regular-density glassy SiO₂ (structure created by bond switching), reaction Si-O + NH3 → Si-NH2 + H-O of one molecule with one Si-O bond, mean over 3 typical bonds / PBE0-D3(BJ) on r2SCAN+rVV10 geometries (remark: barely checked against measurements; the glass is a bond-switching model; probably about 0.2 eV too low, to judge by coupled cluster on molecules; at some sites the attacked bond doesn't fully break) / TS energy (relative to the isolated molecule and bare glass): 1.88 eV